We ran PET-MAD-S 1.6 (machine-learned potential) on trigonal BaSb₂O₆ (space group P3̄1m, No. 162) (-1.2% biaxial strain in the (11-20) plane) and found that its strain energy Es is 1.980 meV/atom and its average in-plane stress (σxx + σyy)/2 (tensile > 0) is -1.707 GPa. When 4H-SiC (space group P6₃mc, No. 186) (+2.4% uniaxial strain along [1-100]) is calculated with PBE, the lowest zone-center optical phonon frequency (negative if imaginary) is 188.7 cm⁻¹. When L10 PdPt is calculated with SevenNet-0 (machine-learned potential), the G_VRH is 46.32 GPa, the E_Hill is 128.2 GPa, the elastic stiffness constant C11 is 300.6 GPa, the elastic stiffness constant C12 is 105.6 GPa, the elastic stiffness constant C13 is 163.1 GPa and the elastic stiffness constant C33 is 204.9 GPa. When tetragonal Ti₂CN (space group P4/mmm, No. 123) (at 8 GPa) is calculated with GFN1-xTB (tight binding), the V/N is 9.2 Å³/atom. We ran PBE on pyrochlore Y2Ge2O7 (space group Fd-3m) and found that its orientationally averaged effective hole mass (harmonic average) is 1.649 mₑ. When hexagonal LiCaP (space group P6̄2m, No. 189) (+1% biaxial strain in the (0001) plane) is calculated with HSE06@PBE, the theoretical band gap is 2.34 eV. When tetragonal WNiAl₃ (space group I4mm, No. 107) (at 7.5 GPa) is calculated with PBE, the V/N is 13.6 Å³/atom. We ran PBE+U on orthorhombic Cd₂BiVO₆ (space group Cmc2₁, No. 36) and found that its largest atomic spin magnetic moment is 0.000 Bohr magnetons.